At the r2SCAN level, calcium orthovanadate (Ca₃V₂O₈) (space group R3̄m) (remark: has imaginary modes; without LO-TO splitting) shows an ω_max(Γ) of 931 cm-1.